Calculations on Cr1 Pt2 Zn2 (space group I4mm) with PBE yield a formation energy per atom of -0.36 eV/atom. With r2SCAN, we obtain for Cd4 K1 P3 (space group P4/mmm) a formation energy per atom of -0.26 eV/atom. Calculations on F6 Mn1 Pd2 (space group P21) with r2SCAN+U yield a formation energy per atom of -1.90 eV/atom. Calculations on Sr3Sn5 (space group Cmcm) with PBE yield a formation energy per atom of -0.57 eV/atom. Calculations on CrFeAs2 (space group P21/m) with r2SCAN yield a formation energy per atom of -0.20 eV/atom. With PBE, we obtain for Cr1 P1 Rh1 (space group P-62m) a formation energy per atom of -0.54 eV/atom. Calculations on NaLuO2 (space group P4/mmm) with r2SCAN yield a formation energy per atom of -2.50 eV/atom. Calculations on F8 Mn1 Sb1 (space group P21) with r2SCAN yield a formation energy per atom of -2.55 eV/atom. Calculations on Cl1 Mg2 P1 (space group R-3m) with r2SCAN+rVV10 yield a formation energy per atom of -1.23 eV/atom. With r2SCAN+rVV10, we obtain for Cs2AuInCl6 (space group Fm-3m) a formation energy per atom of -1.60 eV/atom. With r2SCAN+rVV10, we obtain for Nb1 O4 V1 (space group I41/a) a formation energy per atom of -2.85 eV/atom. With PBE, we obtain for hexagonal Laves phase WBe2 a formation energy per atom of -0.30 eV/atom. With r2SCAN, we obtain for silver difluoride (space group Pna21) a formation energy per atom of -1.32 eV/atom. In the lab, AgF2 (Pbca) shows a formation enthalpy of -354 kJ/mol, or -1.22 eV/atom (298.15 K). With r2SCAN, we obtain for In3 La4 Pd2 Y8 (space group I4/mmm) a formation energy per atom of -0.45 eV/atom. With r2SCAN, we obtain for Al2 Ba2 O5 (space group C2/m) a formation energy per atom of -3.10 eV/atom. Calculations on LaBr3 (space group R-3) with r2SCAN+D4 yield a formation energy per atom of -2.21 eV/atom. Measurements on LaBr3 (P63/m) find a formation enthalpy of -208 kcal/mol, or -2.25 eV/atom (298 K).